* ScPt5Sn2 intermetallic in No. 139: r2SCAN formation energy -0.6 eV per atom
* CaGe2Te3 in Immm: HSE06 (remark: doubtful: it includes the strain energy of another functional's geometry) formation energy -0.6 eV per atom
* GdCoIn5 in P4/mmm: LDA+U net magnetic moment 1.0 μB per atom
* CaZrPb2O6 in F-43m: r2SCAN volume 15 Å³ per atom